Computed values

With r2SCAN+rVV10, we obtain for Cr_W–V_S complex in free-standing monolayer 2H-WS2 (remark: not checked against measurements) a binding energy (positive if they attract) (between neutral defects) of 0.16 eV.
With HSE06 hybrid DFT, we obtain for a vacancy of In beside a vacancy of Se in free-standing monolayer InSe (remark: not checked against measurements) a binding energy (positive if they attract) (between neutral defects) of 1.45 eV.
With HSE06 hybrid DFT, we obtain for adjacent Se vacancies in the same plane of free-standing monolayer 1T-PtSe2 (remark: depends on the cell's size; not checked against measurements) a binding energy (positive if they attract) (between neutral defects) of -0.06 eV.
With r2SCAN meta-GGA, we obtain for Rh–vacancy pair on the Al sublattice in cubic RhAl (space group Pm-3m) (remark: not checked against measurements) a binding energy (positive if they attract) (Al vacancy and Rh on Al's site) of -0.20 eV.
With HSE06 hybrid DFT, we obtain for W on Mo's site beside O on S's site in free-standing monolayer 2H-MoS2 (remark: not checked against measurements) a binding energy (positive if they attract) (between neutral defects) of 0.07 eV.
With HSE06 hybrid DFT, we obtain for V_N–Al_B pair in isolated 1L h-BN (remark: not checked against measurements) a binding energy (positive if they attract) (between neutral defects) of 3.15 eV.
With r2SCAN meta-GGA, we obtain for Al–vacancy pair on the La sublattice in cubic Al2La (space group Fd-3m) (remark: not checked against measurements) a binding energy (positive if they attract) (La vacancy and Al on La's site) of 0.00 eV.
Calculations on Al on Pt's site paired with one Pt vacancy in Pt2Al3 (space group P-3m1) with DFT (PBEsol) (remark: not checked against measurements) yield a binding energy (positive if they attract) (Pt vacancy and Al on Pt's site) of 0.17 eV.
With DFT (PBEsol), we obtain for a silicon vacancy (V_{Si}) in orthorhombic Ru2Si (space group Pnma) (remark: not checked against measurements; its lowest form is Ru vacancy plus Ru on Si's site) a binding energy (positive if they attract) (Ru vacancy and Ru on Si's site) of 0.28 eV.
With r2SCAN meta-GGA, we obtain for V_AuV_Al in cubic AuAl2 (space group Fm-3m) (remark: not checked against measurements) a binding energy (positive if they attract) (Al vacancy and Au vacancy) of 0.25 eV.
Calculations on adjacent S vacancies in the same plane of free-standing monolayer 1T-SnS2 with HSE06 hybrid DFT (remark: the same atoms are lower as another defect; not checked against measurements) yield a binding energy (positive if they attract) (between neutral defects) of 0.57 eV.
Calculations on Al–vacancy pair on the Y sublattice in hexagonal Al3Y (space group P63/mmc) with r2SCAN meta-GGA (remark: not checked against measurements) yield a binding energy (positive if they attract) (Y vacancy and Al on Y's site) of 0.18 eV.
Calculations on Si on Nb's site paired with one Nb vacancy in NbSi2 (space group P6222) with DFT (PBEsol) (remark: not checked against measurements) yield a binding energy (positive if they attract) (Nb vacancy and Si on Nb's site) of 0.34 eV.
With DFT (PBEsol), we obtain for V_PdV_Al in trigonal Pd2Al3 (space group P-3m1) (remark: not checked against measurements) a binding energy (positive if they attract) (Al vacancy and Pd vacancy) of 0.22 eV.
Calculations on Hf substitution at W paired with a neighbouring H adatom, free-standing 2D 2H-WSe2 with HSE06 hybrid DFT (remark: the same atoms are lower as another defect; not checked against measurements) yield a binding energy (positive if they attract) (between neutral defects) of 1.55 eV.
Calculations on V_OsV_Al in tetragonal Os2Al3 (space group I4/mmm) with DFT (PBEsol) (remark: not checked against measurements; uses lower magnetic states in which it wasn't relaxed) yield a binding energy (positive if they attract) (Al vacancy and Os vacancy) of 0.85 eV.
With RPBE, we obtain for Al divacancy in cubic Al (space group Fm-3m) (remark: not checked against measurements) a binding energy (positive if they attract) (2 × Al vacancy) of 0.02 eV.
With r2SCAN+rVV10, we obtain for a vacancy of Mo beside a vacancy of Te in free-standing monolayer 2H-MoTe2 (remark: not checked against measurements) a binding energy (positive if they attract) (between neutral defects) of 1.86 eV.
With DFT (PBEsol), we obtain for V_CaV_Si in rhombohedral CaSi2 (space group R-3m) (remark: not checked against measurements) a binding energy (positive if they attract) (Si vacancy and Ca vacancy) of -0.17 eV.
Calculations on Ni–vacancy pair on the Si sublattice in cubic Ni3Si (space group Pm-3m) with DFT (PBEsol) (remark: not checked against measurements; uses lower magnetic states in which it wasn't relaxed) yield a binding energy (positive if they attract) (Si vacancy and Ni on Si's site) of 0.00 eV.
Calculations on Co on Si's site paired with one Si vacancy in CoSi (space group P213) with DFT (PBEsol) (remark: not checked against measurements; uses lower magnetic states in which it wasn't relaxed) yield a binding energy (positive if they attract) (Si vacancy and Co on Si's site) of 0.07 eV.
Calculations on Al–vacancy pair on the Zr sublattice in cubic Al3Zr (space group Pm-3m) with r2SCAN meta-GGA (remark: not checked against measurements) yield a binding energy (positive if they attract) (Zr vacancy and Al on Zr's site) of -0.07 eV.